{"compound": "IrSbP", "space_group": "P2_1/c", "system": "+3% biaxial strain in the (001) plane, other dimensions held", "method": "PBEsol", "remark": "doubtful", "total (electronic + ionic) dielectric constant": 31}
{"compound": "K2NaH2F", "space_group": "Cm", "system": "-2.4% biaxial strain in the (001) plane", "method": "r2SCAN", "total (electronic + ionic) dielectric constant": 10}
{"compound": "YCuSnS3", "space_group": "Ama2", "method": "r2SCAN", "total (electronic + ionic) dielectric constant": 20}
{"compound": "GaB4N3P2", "space_group": "Imm2", "method": "PBEsol", "remark": "doubtful", "total (electronic + ionic) dielectric constant": 11}